CdPb₄S₄Se (space group R3m) was studied in MACE-MPA-0 (machine-learned potential), where its ΔE_f equals -0.5 eV per atom.

GaHf₂Ni₄Zn (space group P-3m1) was studied in HSE06 hybrid DFT, where its theoretical E_g equals 0.0 eV.

MgO₆SrTaY (space group F-43m) (in the unit cell of BaMgYTaO₆) was studied in optB86b-vdW, where its directionally averaged hole effective mass (harmonic mean) equals 1.175 m0.

Within MACE-MPA-0 (machine-learned potential), mitrofanovite Pt3Te4 (space group R-3m) (remark: doubtful: it includes the strain energy of another functional's geometry) is found to have a ΔE_f of -0.4 eV per atom.

Within DFT (PBEsol), Co₈NbTa₂W (space group P-4m2) is found to have a theoretical E_g of 0.0 eV.

CaN6 (space group Fddd) (-3.6% biaxial strain in the (100) plane, other dimensions held) was studied in DFT (PBEsol) (remark: doubtful), where its directionally averaged hole effective mass (harmonic mean) equals 2.664 m0.

Cu2HfSSe2 (space group C2/m) (+2.4% uniaxial strain along [010], other dimensions held) was studied in r2SCAN meta-GGA, where its theoretical direct gap E_g,dir equals 1.025 eV.

Within DFT (PBEsol), B₆N₅Sb (space group Cm) is found to have a density of states N(E) averaged over approximately E_F ± 0.4 eV of 0.153 states/eV per atom.

Within HSE06+D3, Cl₄Si (space group I-43m) is found to have a density of 1.543 g/cm^3, an average nearest-neighbor distance of 2.016 Å and an average distance from the Cl site to the atoms in its nearest-neighbour shell of 2.016 Å. Experimentally, Cl4Si (phase not stated) has a density of 1.9 g/cm³ (176 K, solid).

Within HSE06+D3, C20H17ClN2O4 (space group P1) (at 4 GPa) is found to have a first-shell H bond distance (max.) of 1.088 Å and a volumetric change of -15.66 %.

Within HSE06 hybrid DFT, Cu₂S₄SnZn (space group Pmn2₁) is found to have a theoretical direct gap E_g,dir of 1.405 eV.

Within BLYP, Ge₂Mn₅ (space group C2/c) is found to have a theoretical E_g of 0.0 eV.

Within r2SCAN+D3(BJ), In₄SSeTe₄ (space group Cm) is found to have a V/N of 29 Å³ per atom.

Within BEEF-vdW, In₂Ir (space group Fm-3m) (in the unit cell of IrPb₂) is found to have an elastic stiffness constant C44 of 23.69 GPa, a Poisson's ratio (Voigt–Reuss–Hill average) of 0.253, an aggregate compressional wave velocity V_P of 2.796 km s⁻¹, a polycrystalline transverse sound velocity of 1.608 km s⁻¹ and a θ_D from the mean sound velocity of 179.9 K.

Mg₂S₄Sn (space group I-42m) was studied in BLYP+D3(BJ), where its V/N equals 24 Å³ per atom.

Within SevenNet-l3i5+D3(BJ) (machine-learned potential), BiI₆MgNa (space group P312) is found to have a V/N of 38 Å³ per atom.

Al₂Ga₂N₇Sc₃ (space group I4mm) was studied in MACE-MPA-0 (machine-learned potential), where its ΔE_f equals -1.1 eV per atom.

Within DFT (PBEsol), GeMn₂Ni₄Si (space group P4/mmm) is found to have a density of 8.148 g/cm^3, an average nearest-neighbor distance of 2.449 Å and a ⟨d_NN⟩ (Ni site, 14-fold coordination) of 2.632 Å.

CrIr₆Mo (space group P4/mmm) was studied in r2SCAN meta-GGA, where its density of states N(E) averaged over approximately E_F ± 0.2 eV equals 0.591 states/eV per atom, its degree of spin polarisation around E_F equals 43.50 % and its largest atomic spin magnetic moment equals 2.853 μ_B.

Mg2Zr2Sc (space group I4/mmm) was studied in DFT (PBEsol) (remark: without LO-TO splitting), where its maximum zone-center phonon frequency (no LO-TO splitting) equals 253 cm⁻¹.

Sc2IrNi2Pt (space group P1) was studied in PET-OMat-S (machine-learned potential), where its E − E(C2/m ordering) equals 16.71 meV per atom.

Within MVS, C₂H₁₂In₂N₂ (space group P2₁/c) (remark: doubtful) is found to have a directionally averaged hole effective mass (harmonic mean) of 1.915 m0.

Within SevenNet-l3i5 (machine-learned potential), CPTa₃ (space group Cmcm) is found to have a lowest Γ-point phonon frequency excluding acoustic modes (imaginary reported as negative) of 63.21 cm⁻¹.

Within DFT (PBEsol), Cr₃Pd (space group Pm-3n) is found to have a density of states N(E) averaged over approximately E_F ± 0.2 eV of 1.395 states/eV per atom.

ordered Sn₀.₇₅Si₀.₂₅O₂ (space group I-42m) was studied in DD-RSH-CAM, where its theoretical E_g equals 4.3 eV.

Within r2SCAN+D3(BJ), ordered Ga₀.₅Al₀.₅Se (space group P-6m2) (in the unit cell of GaAlTe₂) is found to have an average nearest-neighbor distance of 2.532 Å and a ⟨d_NN⟩ (Se site, 3-fold coordination) of 2.558 Å.

Ba₂CdO₆Se (space group Fm-3m) was studied in DFT (PBEsol), where its V/N equals 14 Å³ per atom.

GeHf₂NbSi₂ (space group Cmmm) was studied in PET-MAD-S 1.6 (machine-learned potential), where its lowest Γ-point phonon frequency excluding acoustic modes (imaginary reported as negative) equals -35.90 cm⁻¹.

Within DFT (PBEsol), Cu₂Ni₂RhTa (space group Imm2) is found to have a theoretical E_g of 0.0 eV.

Within DFT (PBEsol), Co₃IrNi₂Ru₂ (space group Pmmm) (ε_biax = +1.5% in the (001) plane, all other strains zero) is found to have a density of states N(E) averaged over approximately E_F ± 0.2 eV of 1.234 states/eV per atom, a degree of spin polarisation around E_F of -11.34 %, a largest atomic spin magnetic moment of 1.633 μ_B and an average in-plane stress (tensile positive) of 8.311 GPa.

MgPb₂Sn₂Te₅ (space group R3m) was studied in DFT (PBEsol) (remark: doubtful: the gap is so narrow that the bands may be inverted), where its directionally averaged hole effective mass (harmonic mean) equals 0.090 m0.

Within HSE06 hybrid DFT, RhTi (space group P4/mmm) (+1.5% [001] uniaxial strain) (remark: doubtful: the average over energy may be far from the value at the Fermi level itself, and can even change the other way) is found to have a density of states N(E) averaged over approximately E_F ± 0.2 eV of 0.731 states/eV per atom.